First-principles data

[HSE06] zircon-type hafnium(IV) silicate, N dopant on an O site complexed with a Ti dopant on a Hf site, charge 0, spin 1/2, about Cs symmetry, nucleus: O with 1 Si at 1.64 Å, 1 Ti at 2.02 Å and 1 Hf at 2.30 Å, 2.91 Å from the atom with the most spin, mean of 2 alike: isotropic ¹⁷O hyperfine coupling a = -3.74 MHz, axial ¹⁷O hyperfine coupling b (A∥ = a + 2b) = -2.57 MHz, quadrupole coupling eQVzz/h of ¹⁷O = -3.42 MHz, field-gradient asymmetry η = 0.68, net spin on the atom (in its Voronoi cell) = 0.015 electrons, net s spin on the atom (in its PAW sphere) = 0.001 electrons
[LAK on r²SCAN geometries] amorphous In-Zn oxide (In:Zn = 2:1), O atom (bonded to 4 In; 3.66 Å from the defect) at an O vacancy holding two H (charge +2; as one H on metal and a hydroxyl; the missing O was bonded to 1 In and 2 Zn; nearest metals Zn at 1.7 Å, In at 2.1 Å, Zn at 2.5 Å, In at 3.4 Å and In at 3.5 Å) (remark: such values missed their lab check; a learned potential made the glass): quadrupole coupling C_Q of ¹⁷O = 2.66 MHz
[r2SCAN] germanium (#227), B interstitial at the 90° Shockley partial dislocation, Burgers vector 1/6⟨112⟩, line along ⟨110⟩, glide plane (111), core structure: glide set, with the double-period reconstruction, one defect per 16.1 Å of line (remark: not checked against measurements): transition level above the bulk valence band (+1/-1, in the bulk) = 0.32 eV
[PBEsol on r²SCAN geometries] WS2, recoiling W atom, 2H polytype, bonded to 6 S, 150-atom cell at 0 K, at r2SCAN+rVV10's lattice, kicked along [-1 0.52 0.48 0.11], 36° from pointing at a bonded neighbour, on a line that passes 0.9 Å from the W atom 3.0 Å ahead, one trajectory after a recoil of 35.7 eV (remark: not checked against measurements; run without spin, though a magnetic state lies lower): energy stored in the relaxed damage = 8.10 eV
[HSE06] alpha-quartz SiO2 (P3221), Cd on Si's site, charge +2, spin 2, about C2 symmetry, nucleus: O with 1 Si at 1.68 Å and 1 Cd at 2.13 Å, with the most spin, mean of 4 alike (remark: a lower, rearranged state exists; the ground state is unsure): principal ¹⁷O hyperfine value (smallest in size) = 19.4 MHz, principal ¹⁷O hyperfine value (middle in size) = 21.0 MHz, principal ¹⁷O hyperfine value (largest in size) = -76.1 MHz, core-polarization part of the isotropic ¹⁷O hyperfine coupling = 27.4 MHz
[transition-state theory on RPBE with rev-vdW-DF2's prefactor] single Al adatom on uncoated RuO2(110) (remark: the same calculation in r2SCAN+rVV10 missed its lab check on barriers; the slab's magnetism may be an artefact): rate per path of hopping in the easiest direction (25 °C) = 810000 s⁻¹, rate per path of hopping in the easiest direction (100 °C) = 3.2e+07 s⁻¹, rate per path of hopping in the easiest direction (250 °C) = 2.2e+09 s⁻¹, rate per path of hopping in the easiest direction (400 °C) = 2.3e+10 s⁻¹
[HSE06] monoclinic ZrO2 (P21/c), Cl on O's site next to Sr on Zr's site, in its lowest form at each charge (remark: not checked against measurements): lowest principal value of the elastic dipole (positive if it expands the crystal) (charge -1, Fermi level at the valence band top) = 9.8 eV, middle principal value of the elastic dipole (positive if it expands the crystal) (charge -1, Fermi level at the valence band top) = 24.1 eV, highest principal value of the elastic dipole (positive if it expands the crystal) (charge -1, Fermi level at the valence band top) = 39.2 eV
[TASK] a Ge dangling bond (backed by three Si) with added Cl near the interface of SiO2 on relaxed Si0.75Ge0.25(001), 0.6 Å into the Si0.75Ge0.25 from interface 2 (remark: one site in one model; shallow levels aren't counted; a lower structure may be missing): stable charge across the gap of Si0.75Ge0.25 = 0.00 e
[r2SCAN] amorphous InGaZnO_x (In/Ga/Zn molar ratio 3/1/1), In atom (bonded to 5 O; 3.49 Å from the defect) at an O vacancy (charge +2; the missing O was bonded to 4 In; nearest metals In at 2.2 Å, In at 2.4 Å, In at 2.5 Å, In at 2.8 Å and Zn at 3.3 Å) (remark: such values missed their lab check, which had only other elements; a learned potential made the glass; includes a lasting rearrangement of the glass): quadrupole coupling C_Q of ¹¹⁵In = -353 MHz, field-gradient asymmetry η = 0.40
[HSE06] wurtzite gallium mononitride (#186), Mn dopant on a Ga site complexed with a Zn dopant on a Ga site, charge -1, spin 2, about Cs symmetry, nucleus: Ga with 4 N at 1.92 to 1.96 Å, 3.16 Å from the atom with the most spin, mean of 2 alike: quadrupole coupling eQVzz/h of ⁶⁹Ga = -10.7 MHz, field-gradient asymmetry η = 0.15, net spin on the atom (in its Voronoi cell) = 0.007 electrons, net s spin on the atom (in its PAW sphere) = 0.002 electrons, net p spin on the atom (in its PAW sphere) = 0.003 electrons, net d spin on the atom (in its PAW sphere) = 0.002 electrons
[r2SCAN] amorphous In-Ga-Zn oxide (In:Ga:Zn = 2:3:1), H atom (neighbours In at 1.94 Å (which has 5 O), In at 2.08 Å (4 O); nearest O at 2.59 and 2.65 Å) at an O vacancy holding one H (charge 0; as H on metal; the missing O was bonded to 3 In; nearest metals In at 2.0 Å, In at 2.1 Å, Ga at 2.4 Å, In at 2.6 Å and Ga at 3.1 Å) (remark: a learned potential made the glass; it may ionize in a larger cell; this form is never the stable one in HSE06): net s spin on the atom (in its PAW sphere) = 0.012 electrons
[PBEsol on HSE06 geometries] α-quartz GeO2 (P3121), Y on Ge's site next to a vacancy of O, charge 0, spin 1/2, about C1 symmetry, nucleus: O with 2 Ge at 1.75 to 1.77 Å, 1.77 Å from the atom with the most spin (remark: this charge is never the stable one): isotropic ¹⁷O hyperfine coupling a = -20.3 MHz, axial ¹⁷O hyperfine coupling b (A∥ = a + 2b) = -15.3 MHz, quadrupole coupling eQVzz/h of ¹⁷O = -6.19 MHz, net spin on the atom (in its Voronoi cell) = 0.091 electrons